TiMnIrSn (F-43m) by BLYP → Hill-averaged shear modulus GH 77.68 GPa, isotropic Young's modulus in the Voigt–Reuss–Hill (VRH) scheme 203.2 GPa, elastic stiffness coefficient c11 277.1 GPa, elastic stiffness coefficient c12 125.6 GPa, elastic stiffness coefficient c44 79.02 GPa
Ir7Zn (Fm-3m) by DFT (r2SCAN) → Hill-averaged shear modulus GH 186.1 GPa, isotropic Young's modulus in the Voigt–Reuss–Hill (VRH) scheme 472.2 GPa, elastic stiffness coefficient c11 512.4 GPa, elastic stiffness coefficient c12 253.4 GPa, elastic stiffness coefficient c44 237.3 GPa, ν_VRH 0.268
Cs2SnO2 (P-1) by MACE-MPA-0 (machine-learned potential) → Hill-averaged shear modulus GH 7.13 GPa, isotropic Young's modulus in the Voigt–Reuss–Hill (VRH) scheme 18.93 GPa, ν_VRH 0.328, polycrystalline longitudinal elastic wave velocity vl 2.438 km s⁻¹, shear sound speed (polycrystalline) 1.235 km s⁻¹, Debye temperature from elastic constants 133.2 K
Sr2CdAuZn4 (Pm) by PET-MAD-S 1.6 (machine-learned potential) → Hill-averaged shear modulus GH 19.72 GPa, isotropic Young's modulus in the Voigt–Reuss–Hill (VRH) scheme 51.99 GPa, ν_VRH 0.318, polycrystalline longitudinal elastic wave velocity vl 3.243 km s⁻¹, shear sound speed (polycrystalline) 1.674 km s⁻¹, Debye temperature from elastic constants 199.1 K
BaSrS2O8 (P-3m1) by DFT (PBEsol) → Hill-averaged shear modulus GH 20.90 GPa, isotropic Young's modulus in the Voigt–Reuss–Hill (VRH) scheme 55.38 GPa, elastic stiffness coefficient c11 83.63 GPa, elastic stiffness coefficient c12 41.27 GPa, elastic stiffness coefficient c13 36.66 GPa
LiZrPtGa (F-43m) by MACE-MPA-0 (machine-learned potential) → Hill-averaged shear modulus GH 60.30 GPa, isotropic Young's modulus in the Voigt–Reuss–Hill (VRH) scheme 159.7 GPa, elastic stiffness coefficient c11 194.1 GPa, elastic stiffness coefficient c12 130.4 GPa, elastic stiffness coefficient c44 92.33 GPa, ν_VRH 0.324
Mn3PtPdNi7 (Pmmm) by SevenNet-l3i5 (machine-learned potential) → Hill-averaged shear modulus GH 68.21 GPa, isotropic Young's modulus in the Voigt–Reuss–Hill (VRH) scheme 181.8 GPa, ν_VRH 0.332, polycrystalline longitudinal elastic wave velocity vl 5.217 km s⁻¹, shear sound speed (polycrystalline) 2.614 km s⁻¹, Debye temperature from elastic constants 379.6 K
W2Mo2Ni (P1) by PET-OMat-S (machine-learned potential) → Hill-averaged shear modulus GH 67.48 GPa, isotropic Young's modulus in the Voigt–Reuss–Hill (VRH) scheme 185.2 GPa, ν_VRH 0.372, polycrystalline longitudinal elastic wave velocity vl 4.937 km s⁻¹, shear sound speed (polycrystalline) 2.229 km s⁻¹, Debye temperature from elastic constants 302.7 K
Co4CuIn5 (P4/mmm) by PET-OMat-S (machine-learned potential) → Hill-averaged shear modulus GH 38.43 GPa, isotropic Young's modulus in the Voigt–Reuss–Hill (VRH) scheme 103.0 GPa, elastic stiffness coefficient c11 134.6 GPa, elastic stiffness coefficient c12 93.88 GPa, elastic stiffness coefficient c13 94.37 GPa, elastic stiffness coefficient c33 131.8 GPa
MgPd5Al2 (I4/mmm) by PET-OMat-S (machine-learned potential) → Hill-averaged shear modulus GH 52.55 GPa, isotropic Young's modulus in the Voigt–Reuss–Hill (VRH) scheme 139.0 GPa, elastic stiffness coefficient c11 189.1 GPa, elastic stiffness coefficient c12 93.86 GPa, elastic stiffness coefficient c13 111.4 GPa, elastic stiffness coefficient c33 163.4 GPa
Au2Cu3NiSn2 (Amm2) by MACE-MPA-0 (machine-learned potential) → Hill-averaged shear modulus GH 19.97 GPa, isotropic Young's modulus in the Voigt–Reuss–Hill (VRH) scheme 56.29 GPa, ν_VRH 0.409, polycrystalline longitudinal elastic wave velocity vl 3.382 km s⁻¹, shear sound speed (polycrystalline) 1.327 km s⁻¹, Debye temperature from elastic constants 177.3 K
ordered Hf0.5Zr0.5Ga (P21/c) by PET-MAD-S 1.6 (machine-learned potential) → Hill-averaged shear modulus GH 71.52 GPa, isotropic Young's modulus in the Voigt–Reuss–Hill (VRH) scheme 177.6 GPa, max. Γ phonon freq. (computed cell) 244.8 cm⁻¹, total energy with respect to the I-4m2-ordered phase 2.229 meV/atom, ν_VRH 0.241, polycrystalline longitudinal elastic wave velocity vl 4.822 km s⁻¹
Ba3PbW2O6F8 (P1) by PET-OMat-S (machine-learned potential) → Hill-averaged shear modulus GH 22.43 GPa, isotropic Young's modulus in the Voigt–Reuss–Hill (VRH) scheme 57.18 GPa, ν_VRH 0.275, polycrystalline longitudinal elastic wave velocity vl 3.406 km s⁻¹, shear sound speed (polycrystalline) 1.899 km s⁻¹, Debye temperature from elastic constants 247.3 K
Cs4MgCdGe2 (C2/m) by DFT (PBEsol) → Hill-averaged shear modulus GH 5.75 GPa, isotropic Young's modulus in the Voigt–Reuss–Hill (VRH) scheme 15.06 GPa, ν_VRH 0.310, polycrystalline longitudinal elastic wave velocity vl 2.221 km s⁻¹, shear sound speed (polycrystalline) 1.165 km s⁻¹
MnAu14Sn (P4/mmm) by MACE-MPA-0 (machine-learned potential) → Hill-averaged shear modulus GH 15.70 GPa, isotropic Young's modulus in the Voigt–Reuss–Hill (VRH) scheme 45.13 GPa, elastic stiffness coefficient c11 137.9 GPa, elastic stiffness coefficient c12 104.9 GPa, elastic stiffness coefficient c13 115.5 GPa, elastic stiffness coefficient c33 136.8 GPa
In6AlSb7 (R3m) by PET-OMAD-S (machine-learned potential) → Hill-averaged shear modulus GH 21.30 GPa, isotropic Young's modulus in the Voigt–Reuss–Hill (VRH) scheme 54.95 GPa, elastic stiffness coefficient c11 74.35 GPa, elastic stiffness coefficient c12 27.63 GPa, elastic stiffness coefficient c13 25.93 GPa, elastic stiffness coefficient c33 85.55 GPa
Zr2Cr2CN3 (Imm2) by SevenNet-l3i5 (machine-learned potential) → Hill-averaged shear modulus GH 62.63 GPa, isotropic Young's modulus in the Voigt–Reuss–Hill (VRH) scheme 170.7 GPa, ν_VRH 0.363, polycrystalline longitudinal elastic wave velocity vl 6.663 km s⁻¹, shear sound speed (polycrystalline) 3.092 km s⁻¹, Debye temperature from elastic constants 469.2 K
CsBrF2 (P63/mmc), on the lattice of CsIF2 by BLYP → Hill-averaged shear modulus GH 3.00 GPa, isotropic Young's modulus in the Voigt–Reuss–Hill (VRH) scheme 8.06 GPa, elastic stiffness coefficient c11 12.58 GPa, elastic stiffness coefficient c12 5.49 GPa, elastic stiffness coefficient c13 5.73 GPa
SrIrGaO6 (P312) by PET-OMat-S (machine-learned potential) → Hill-averaged shear modulus GH 36.65 GPa, isotropic Young's modulus in the Voigt–Reuss–Hill (VRH) scheme 96.31 GPa, elastic stiffness coefficient c11 175.9 GPa, elastic stiffness coefficient c12 93.04 GPa, elastic stiffness coefficient c13 49.61 GPa, elastic stiffness coefficient c33 97.10 GPa
MoIrSi (P-62m) by MACE-MPA-0 (machine-learned potential) → Hill-averaged shear modulus GH 97.05 GPa, isotropic Young's modulus in the Voigt–Reuss–Hill (VRH) scheme 261.4 GPa, elastic stiffness coefficient c11 402.5 GPa, elastic stiffness coefficient c12 219.9 GPa, elastic stiffness coefficient c13 243.5 GPa, elastic stiffness coefficient c33 348.2 GPa
Zn3InAlTe6 (R3) by PET-OMat-S (machine-learned potential) → Hill-averaged shear modulus GH 17.31 GPa, isotropic Young's modulus in the Voigt–Reuss–Hill (VRH) scheme 43.39 GPa, elastic stiffness coefficient c11 52.28 GPa, elastic stiffness coefficient c12 20.40 GPa, elastic stiffness coefficient c13 12.51 GPa, elastic stiffness coefficient c33 68.90 GPa
magnesium antimonate (MgSb2O6) (P-421m) by DFT (r2SCAN) → Hill-averaged shear modulus GH 89.92 GPa, isotropic Young's modulus in the Voigt–Reuss–Hill (VRH) scheme 229.9 GPa, elastic stiffness coefficient c11 240.2 GPa, elastic stiffness coefficient c12 157.9 GPa, elastic stiffness coefficient c13 111.3 GPa, elastic stiffness coefficient c33 316.8 GPa
LaGaAsBi (C2221) by PET-MAD-S 1.6 (machine-learned potential) → Hill-averaged shear modulus GH 31.76 GPa, isotropic Young's modulus in the Voigt–Reuss–Hill (VRH) scheme 81.02 GPa, ν_VRH 0.276, polycrystalline longitudinal elastic wave velocity vl 3.657 km s⁻¹, shear sound speed (polycrystalline) 2.035 km s⁻¹, Debye temperature from elastic constants 225.9 K
Co2Ni3Cu2Al7 (Amm2) by MACE-MPA-0 (machine-learned potential) → Hill-averaged shear modulus GH 67.32 GPa, isotropic Young's modulus in the Voigt–Reuss–Hill (VRH) scheme 177.8 GPa, ν_VRH 0.321, polycrystalline longitudinal elastic wave velocity vl 6.541 km s⁻¹, shear sound speed (polycrystalline) 3.360 km s⁻¹, Debye temperature from elastic constants 487.6 K